Computed values

a cubic SrF2 (111)/cubic TiN (100) stack was studied in r2SCAN+rVV10 (remark: an idealized interface; this method failed its lab check), where its inverse areal capacitance of the interface with ions held fixed equals 2.8 m²/F and its clamped-ion equivalent oxide thickness change ΔEOT equals 1.0 Å.
an orthorhombic LaYO3 (100)/fcc Ni (110) stack was studied in r2SCAN+rVV10 (remark: an idealized interface; this method failed its lab check), where its inverse areal capacitance of the interface with ions held fixed equals -1.0 m²/F and its clamped-ion equivalent oxide thickness change ΔEOT equals -0.3 Å.
a tetragonal TeO2 (101)/fcc Ag (111) stack was studied in r2SCAN+rVV10 (remark: an idealized interface; this method failed its lab check), where its inverse areal capacitance of the interface with ions held fixed equals -1.8 m²/F and its clamped-ion equivalent oxide thickness change ΔEOT equals -0.6 Å.
Within r2SCAN+rVV10, a zircon-type HfSiO4 (101)/fcc Cu (100) stack (remark: an idealized interface; this method failed its lab check) is found to have an inverse areal capacitance of the interface with ions held fixed of 1.1 m²/F and a clamped-ion equivalent oxide thickness change ΔEOT of 0.4 Å.
Within r2SCAN+rVV10, a tetragonal BaTiO3 (110) (distorted by relaxation)/1L-WSe2 stack (remark: an idealized interface; this method failed its lab check) is found to have an inverse areal capacitance of the interface with ions held fixed of 11.2 m²/F and a clamped-ion equivalent oxide thickness change ΔEOT of 3.9 Å.
a cubic C (100)/fcc Pd (100) stack was studied in r2SCAN+rVV10 (remark: an idealized interface; this method failed its lab check), where its inverse areal capacitance of the interface with ions held fixed equals -1.8 m²/F and its clamped-ion equivalent oxide thickness change ΔEOT equals -0.6 Å.
F-43m BN(110) on Pm-3m RuAl(110) was studied in r2SCAN+rVV10 (remark: an idealized interface; this method failed its lab check), where its inverse areal capacitance of the interface with ions held fixed equals -1.7 m²/F and its clamped-ion equivalent oxide thickness change ΔEOT equals -0.6 Å.
Within r2SCAN+rVV10, a trigonal Ca(OH)2 (0001)/cubic TiC (100) stack (remark: an idealized interface; this method failed its lab check) is found to have an inverse areal capacitance of the interface with ions held fixed of 1.6 m²/F and a clamped-ion equivalent oxide thickness change ΔEOT of 0.6 Å.
Within r2SCAN+rVV10, a perovskite LaLuO3 (100)/fcc Pt (100) stack (remark: an idealized interface; this method failed its lab check) is found to have an inverse areal capacitance of the interface with ions held fixed of -0.6 m²/F and a clamped-ion equivalent oxide thickness change ΔEOT of -0.2 Å.
a monoclinic La2Si2O7 (001)/hexagonal WN (10-10) stack was studied in r2SCAN+rVV10 (remark: an idealized interface; this method failed its lab check), where its inverse areal capacitance of the interface with ions held fixed equals 6.5 m²/F and its clamped-ion equivalent oxide thickness change ΔEOT equals 2.2 Å.
a HfO2 (011) [Pbca]/hexagonal WN (0001) stack was studied in r2SCAN+rVV10 (remark: an idealized interface; this method failed its lab check), where its inverse areal capacitance of the interface with ions held fixed equals -1.4 m²/F and its clamped-ion equivalent oxide thickness change ΔEOT equals -0.5 Å.
a SiO2 (001) [P4_12_12]/cubic TaN (100) stack was studied in r2SCAN+rVV10 (remark: an idealized interface; this method failed its lab check), where its inverse areal capacitance of the interface with ions held fixed equals 0.6 m²/F and its clamped-ion equivalent oxide thickness change ΔEOT equals 0.2 Å.
an orthorhombic PbZrO3 (001) (distorted by relaxation)/cubic RuAl (100) stack was studied in r2SCAN+rVV10 (remark: an idealized interface; this method failed its lab check), where its inverse areal capacitance of the interface with ions held fixed equals -0.9 m²/F and its clamped-ion equivalent oxide thickness change ΔEOT equals -0.3 Å.
R-3c Ga2O3(0001) on monolayer WSe2 was studied in r2SCAN+rVV10 (remark: an idealized interface; this method failed its lab check), where its inverse areal capacitance of the interface with ions held fixed equals 5.8 m²/F and its clamped-ion equivalent oxide thickness change ΔEOT equals 2.0 Å.
Within r2SCAN+rVV10, P3121 GeO2(10-10) on Fm-3m Ir(111) (remark: an idealized interface; this method failed its lab check) is found to have an inverse areal capacitance of the interface with ions held fixed of -2.4 m²/F and a clamped-ion equivalent oxide thickness change ΔEOT of -0.8 Å.
a cubic BaZrO3 (100)/fcc Ag (100) stack was studied in r2SCAN+rVV10 (remark: an idealized interface; this method failed its lab check), where its inverse areal capacitance of the interface with ions held fixed equals 0.4 m²/F and its clamped-ion equivalent oxide thickness change ΔEOT equals 0.2 Å.